With DFT-PBEsol, we obtain for AgCu2Al (P3m1) (at 5 GPa) a DOS within ~0.4 eV of EF of 0.256 states/eV per atom. With PBE0@PBE, we obtain for trigonal YLiOTe (P3m1) a computed direct band gap of 2.025 eV. Calculations on In4AsN3 (P-43m) with DFT-PBE yield a minimum optical phonon frequency ω_min at the Γ point (imaginary modes negative) of 82.12 cm^-1. Calculations on trigonal ordered GeS1.5Se0.5 (P3m1) (in the unit cell of Pt2S3Se) with DFT (r2SCAN) yield a DOS within ~0.2 eV of EF of 0.110 states/eV per atom. With WC, we obtain for HfZr4N5 (I4/m) (remark: doubtful: it includes the strain energy of another functional's geometry) a formation energy per atom of -1.9 eV atom⁻¹. With DFT-PBEsol, we obtain for rhombohedral YZnGaO4 (R3m) (+0.8% equibiaxial strain in (10-10)) (remark: doubtful) a hole effective mass (harmonic mean over directions) of 1.622 mₑ. Calculations on YRe2Fe10 (Immm) with DFT-PBE yield a lattice constant a of 4.689 Å, a b-axis lattice constant of 8.449 Å and a lattice parameter c of 8.614 Å. With HSE06@PBE, we obtain for SrSnHfZrO6 (R3m) a computed E_gap of 4.5 eV. With DFT-PBE, we obtain for tetragonal Ga2AlNSb2 (I-4m2) a volumetric mass density of 5.116 g/cm^3, a mean nearest-neighbor separation of 2.398 Å, a lattice constant a of 3.979 Å, a lattice parameter c of 17.38 Å and a Sb-site bond length averaged over the 4 nearest neighbours of 2.636 Å. With r2SCAN+D3(BJ), we obtain for monoclinic InCuO (C2/c) (under an applied pressure of 2.5 GPa) a DOS within ~0.4 eV of EF of 0.179 states/eV per atom. With DFT-PBEsol, we obtain for Zr2Nb2CN3 (I4/mmm) (at 10 GPa) a DOS within ~0.2 eV of EF of 0.354 states/eV per atom. With DFT-PBEsol, we obtain for trigonal ordered In0.5Ga0.5As (P3m1) (+0.8% equibiaxial strain in (0001)) a minimum optical phonon frequency ω_min at the Γ point (imaginary modes negative) of 35.72 cm^-1. With DFT-PBE, we obtain for Hg5S3Te2 (I-4m2) (on the lattice of Cd5S3Te2) a computed E_gap of 0.0 eV. With HSE06@PBE, we obtain for trigonal AlB3N2P2 (P3m1) a computed direct band gap of 1.070 eV. Calculations on TlScF4 (P4/mmm) (+2% uniaxial strain along [001]) with DFT-PBEsol (remark: without LO-TO splitting) yield a highest-frequency Γ mode without LO–TO splitting of 516 cm^-1. With PET-MAD-S 1.6 (machine-learned potential), we obtain for C49 HfSi2 (Cmcm) a formation energy per atom of -0.6 eV atom⁻¹. With PET-OMat-S (machine-learned potential), we obtain for monoclinic ordered MnS0.5Te0.5 (Pm) (remark: doubtful: it relaxed to a cell whose proportions differ from the given one's by over 8%) a bulk modulus K of 27 GPa. With SevenNet-l3i5 (machine-learned potential), we obtain for tetragonal TaTeF2 (P4/mmm) a volume of 23 Å3/atom. With PET-OMAD-S (machine-learned potential), we obtain for trigonal Ga5AlAs6 (P3m1) (+1.2% equibiaxial strain in (0001)) a volume of 23 Å3/atom. With PET-OMat-S (machine-learned potential), we obtain for a sheet of InGaSe2 a minimum optical phonon frequency ω_min at the Γ point (imaginary modes negative) of 40.43 cm^-1. Calculations on trigonal CoNi2Si6 (P-3m1) (-4.5% equibiaxial strain in (0001), other strain components zero) with r2SCAN+rVV10 yield a computed E_gap of 0.0 eV. Calculations on ZrTiO4 (C2/m) (+0.75% biaxial strain in the (010) plane) with DFT (r2SCAN) yield a minimum optical phonon frequency ω_min at the Γ point (imaginary modes negative) of 113.2 cm^-1. With LAK, we obtain for BiTaTe4 (P-6m2) (remark: doubtful: it includes the strain energy of another functional's geometry) a formation energy per atom of 0.1 eV atom⁻¹. With DFT (LDA), we obtain for trigonal Mo2SSeTe2 (P3m1) (-2% equibiaxial strain in (0001)) an energy difference ΔE with respect to the unstrained lattice of 11.91 meV atom⁻¹ and an average of the two in-plane principal stresses (tension taken as positive) of -4.678 GPa.